Computed values

Compound & Symmetry & Case & Functional & Remark & Result \\
\hline
FeCr3Ag4O8 & R-3m & - & PBE+U & - & volume 12 Å³ per atom \\
GaMg4Sb & R-3m & - & DFT (PBEsol) & - & density 3.337 g/cm³; mean distance to the nearest neighbour 2.736 Å; lattice constant a 4.625 Å; lattice constant c 23.26 Å; mean distance from the Ga site to its 8 nearest neighbours 2.740 Å \\
Sn5C2Ge3 & I-4m2 & - & PET-OMAD-S (machine-learned potential) & - & lowest optical phonon at the zone centre (negative if imaginary) 29.88 cm⁻¹ \\
Al3As2Sb & Cm & - & DFT (PBEsol) & - & formation energy -0.3 eV per atom \\
TlCsF3 & Fm-3m & biaxially strained by -0.8% in the (110) plane & DFT (PBE) & - & energy relative to the unstrained cell 0.310 meV/atom; mean in-plane stress, positive in tension -0.340 GPa \\
TaNbP2O10 & Pm & - & PET-OMAD-S (machine-learned potential) & without LO-TO splitting & highest zone-center phonon 1331 cm⁻¹ \\
SnSiO4 & P2_1 & under 2.5 GPa pressure & DFT (PBEsol) & - & longest distance from Si to its first shell of neighbours 1.707 Å; change in volume -18.04 % \\
SnGeSiN4 & P2_1/m & biaxially strained by -1% in the (001) plane & HSE06@PBE & - & computed smallest direct gap 3.366 eV \\